formula  symmetry  functional  remark  hole effective mass m_h* harmonically averaged over directions [m₀]
NbBi2KO6  #146  TASK  doubtful  2.360
FeK2FCl4  #123  GGA-PBEsol  not the ground state; doubtful: the gap is so narrow that the bands may be inverted  1.606
HgCd2BeMg2S6  #6  SCAN  -  0.527
FeLiCs2Cl6  #225  r²SCAN  not the ground state; doubtful  1.206